Simulation summary

DFT (LDA) run on rhombohedral Mg₂GeSiO₆ in R3 finished: lattice constant a = 4.821 Å, lattice constant c = 13.49 Å
DFT (r2SCAN) run on InGaAlP3 in P3m1, (11-20) surface, 4.0 Å film finished: calculated smallest direct gap = 2.384 eV
MACE-MPA-0 (machine-learned potential) run on TiMo3CN in Imm2, (010) surface, 6.4 Å film finished: surface energy = 2.05 J/m²
DFT (PBEsol) run on cubic Rb₄SeS₄ in P4̄3m (remark: doubtful: it includes the strain energy of another functional's geometry) finished: formation energy = -0.69 eV per atom
DFT (PBE) run on Hf2PdAl3 in R-3m, Ag substituting for Pd, 1 in 4 finished: density of states within about 0.4 eV of the Fermi level = 0.773 states/eV per atom
r²SCAN+D3(BJ) run on hexagonal InTe in P6̄m2 finished: hole mass (harmonic mean over directions) = 0.182 m_e [expt.: InTe (tetragonal, I4/mcm): hole mass 0.26 m_e]
SCAN run on monoclinic SnSi₂CGe₂ in Cm (remark: doubtful: it includes the strain energy of another functional's geometry) finished: formation energy = 0.37 eV per atom
DFT (PBE) run on Ga4BiSb3 in I4mm (remark: doubtful) finished: lattice constant c = 10.29 Å
DFT (PBE) run on V in Im-3m, (110) surface, 8.5 Å film finished: mean distance to the nearest neighbour = 2.487 Å, distance between the film's outermost nuclei = 6.091 Å, shortest distance between two atoms = 2.487 Å
DFT (PBEsol) run on tetragonal CoSn₂(1 0 1) slab in I4/mcm, thickness t = 6.1 Å finished: work function = 4.33 eV
DFT (PBE) run on icosahedral boron arsenide (B₆As), C_B defect (next to 1 As and 5 B), with 4.17% carbon finished: lattice constant a = 6.128 Å, lattice constant c = 11.97 Å, mean distance from the doped site to its 6 nearest neighbours = 1.793 Å, change in volume per atom = -0.463 %
DFT (PBE) run on B2 AlRu(1 1 0) slab, thickness t = 6.3 Å finished: work function = 4.57 eV